Calculated properties

formula & symmetry & case & method & energy of formation [eV/atom] \\
\hline
tetragonal H5KPdSr2 & #140 & - & r²SCAN & -0.5 \\
monoclinic AlO4W & #12 & spin-restricted & r²SCAN & -2.7 \\
monoclinic BCl3IK & #8 & - & r2SCAN+rVV10 & -1.3 \\
hexagonal B4OsV & #194 & - & r²SCAN & -0.2 \\
hexagonal NiScY & #189 & - & BEEF-vdW & -0.3 \\
tetragonal Ca5Pd2Sb & #140 & - & r²SCAN & -0.8 \\
monoclinic Ca3In2O6 & #12 & - & r²SCAN & -2.6 \\
hexagonal Pd6SiTe2 & #189 & - & r²SCAN & -0.4 \\
trigonal BaGaGeH & #156 & - & r²SCAN & -0.6 \\
hexagonal Gd2Ni & #194 & - & r²SCAN & 0.0 \\
hexagonal H2In3La3Pt3 & #189 & - & r²SCAN & -0.9 \\
α-calcium silicon nitride & - & - & r2SCAN+rVV10 & -1.5 \\
trigonal As2LaLi3 & #164 & - & r²SCAN & -1.2 \\
monoclinic indium orthotantalate & - & - & r²SCAN & -2.6 \\
hexagonal BiNa3S4 & #194 & - & r2SCAN+rVV10 & -0.9 \\
YAgS2 & P1 & - & r²SCAN & -1.5 \\